Calculated properties

At the HSE06 level, In3Al3N5Sb (Cm, no. 8) (remark: doubtful: it includes the strain energy of another functional's geometry) shows a formation enthalpy of -0.36 eV atom⁻¹.
According to PBEsol, Ti2CoS3 (P6322, no. 182) (remark: not the ground state) has a formation enthalpy of -1.11 eV atom⁻¹.
According to PET-MAD-S 1.6+D3(BJ) (machine-learned potential), Cs4TeHI (I4mm) has a formation enthalpy of -1.18 eV atom⁻¹.
At the PBEsol level, In2SiS (R-3m, no. 166) shows a formation enthalpy of -0.06 eV atom⁻¹.